Computed values

[r2SCAN+U] K3MnCO7P (No. 11): me* = 0.56 mₑ
[r2SCAN+rVV10] C8H14O12Zn (P-1): me* = 3.50 mₑ
[r2SCAN+U+rVV10] Hg2NiF8 (C2/m): me* = 2.10 mₑ
[DFT-r2SCAN] Lu2EuF8 (No. 12): me* = 0.60 mₑ
[r2SCAN+rVV10] CuCe2RbS4 (No. 63): me* = 0.96 mₑ
[r2SCAN+rVV10] C17H13N3O (No. 2): me* = 8.50 mₑ
[r2SCAN+rVV10] C24H40FeN2O4 (No. 2): me* = 34.00 mₑ
[r2SCAN+rVV10] C8H7N5O2 (No. 2): me* = 8.00 mₑ
[r2SCAN+rVV10] C5H5BClNO2 (No. 14): me* = 4.70 mₑ
[r2SCAN+rVV10] CsYGeCl6 (P312): me* = 2.20 mₑ
[DFT-r2SCAN] TiBeBaO4 (No. 8): me* = 2.00 mₑ
[r2SCAN+rVV10] KYGeSe4 (P21): me* = 1.20 mₑ
[r2SCAN+rVV10] C16H14O4S (No. 2): me* = 29.00 mₑ
[r2SCAN+rVV10] IrRbCl6 (No. 166): me* = 6.60 mₑ
[r2SCAN+U+rVV10] NiS2O6 (No. 146): me* = 29.00 mₑ
[DFT-r2SCAN] BeCeLaN3 (No. 11): me* = 0.95 mₑ